With rVV10, we obtain for BN (boron nitride) [P6_3/mmc] (+2% biaxial strain in the (0001) plane) a lowest optical phonon at the zone centre (negative if imaginary) of 35.09 cm⁻¹.
With SevenNet-l3i5 (machine-learned potential), we obtain for CoAu2CuSn4 [P2/m] a lowest optical phonon at the zone centre (negative if imaginary) of 36.30 cm⁻¹.
With GGA-PBEsol, we obtain for Al2InGaO6 [R3] (on the lattice of Sc2InGaO6) a lowest optical phonon at the zone centre (negative if imaginary) of 110.5 cm⁻¹, a mean electronic relative permittivity of 4.455, a long-wavelength refractive index (mean over directions) of 2.111 and a birefringence (extraordinary less ordinary index) of -0.037.
Calculations on Li4AuCuSb2 [R3m] (+3% biaxial strain in the (0001) plane) with GGA-PBEsol yield a lowest optical phonon at the zone centre (negative if imaginary) of 32.93 cm⁻¹.
With LDA, we obtain for InGaPAs [R3m] (-0.75% biaxial strain in the (0001) plane) a lowest optical phonon at the zone centre (negative if imaginary) of 53.61 cm⁻¹.
With LDA, we obtain for SrCa2F6 [I4/mmm] a lowest optical phonon at the zone centre (negative if imaginary) of 116.4 cm⁻¹.
Calculations on TiPtSi [Pnma] (-4.5% biaxial strain in the (001) plane, other dimensions held) with GGA-PBEsol yield a lowest optical phonon at the zone centre (negative if imaginary) of 97.17 cm⁻¹.
Calculations on cubic silver(I) oxide [Pn-3m] with LDA yield a lowest optical phonon at the zone centre (negative if imaginary) of 32.09 cm⁻¹.
Calculations on Ta3WMo3 [R3m] with EAM (force field) yield a lowest optical phonon at the zone centre (negative if imaginary) of 107.7 cm⁻¹.
With GGA-PBEsol, we obtain for Re (rhenium) [P6_3/mmc] (+3% uniaxial strain along [0001], other dimensions held) a lowest optical phonon at the zone centre (negative if imaginary) of 81.21 cm⁻¹.
With SevenNet-l3i5 (machine-learned potential), we obtain for Na3As-type sodium antimonide a lowest optical phonon at the zone centre (negative if imaginary) of 39.61 cm⁻¹.
With optB88-vdW, we obtain for B1 silver(I) fluoride (+2.4% uniaxial strain along [001]) (remark: doubtful) a lowest optical phonon at the zone centre (negative if imaginary) of 133.4 cm⁻¹.
Calculations on wurtzite aluminum arsenide with GGA-PBE yield a lowest optical phonon at the zone centre (negative if imaginary) of 70.77 cm⁻¹ and a mean electronic relative permittivity of 9.477. In the lab, AlAs (zincblende, F-43m) shows an electronic permittivity of 8.16.
Calculations on LiAuSe [P63/mmc] (on the lattice of LiAuTe) with GGA-PBEsol yield a lowest optical phonon at the zone centre (negative if imaginary) of -111.2 cm⁻¹.
With PET-OMat-S (machine-learned potential), we obtain for Mn6GaBi [P-6m2] a lowest optical phonon at the zone centre (negative if imaginary) of 85.24 cm⁻¹.
Calculations on Al3AsSb2 [P3m1] with GGA-PBE yield a lowest optical phonon at the zone centre (negative if imaginary) of 49.01 cm⁻¹.
With PET-OMat-S (machine-learned potential), we obtain for Al3Sn [I4/mmm] a lowest optical phonon at the zone centre (negative if imaginary) of 78.42 cm⁻¹.
With GGA-PBEsol, we obtain for α′-Ag3In a lowest optical phonon at the zone centre (negative if imaginary) of 97.22 cm⁻¹.
Calculations on HfCo2 [Fd-3m] (at 6 GPa) with GGA-PBE yield a lowest optical phonon at the zone centre (negative if imaginary) of 105.7 cm⁻¹.
Calculations on ScInO3 [R32] with SevenNet-l3i5 (machine-learned potential) yield a lowest optical phonon at the zone centre (negative if imaginary) of 148.8 cm⁻¹.
Calculations on cubic thoria with PBEsol+D3(BJ)-ATM yield a lowest optical phonon at the zone centre (negative if imaginary) of 291.2 cm⁻¹, a mean electronic relative permittivity of 4.914, a long-wavelength refractive index (mean over directions) of 2.217 and a birefringence (extraordinary less ordinary index) of 0.000. When ThO2 (Fm-3m) is measured, the electronic permittivity is 4.3 (square of refractive index above lattice frequencies) and the refractive index is 2.1113 (at 589 nm).
With r²SCAN, we obtain for vacancy-ordered double perovskite cesium tin(IV) chloride a lowest optical phonon at the zone centre (negative if imaginary) of 50.62 cm⁻¹.
Calculations on GeSi2O6 [C2] (on the lattice of SnSi2O6) with GGA-PBE yield a lowest optical phonon at the zone centre (negative if imaginary) of 88.64 cm⁻¹ and a mean electronic relative permittivity of 2.521.
With GGA-PBEsol, we obtain for L12 Pd3Au a lowest optical phonon at the zone centre (negative if imaginary) of 123.9 cm⁻¹.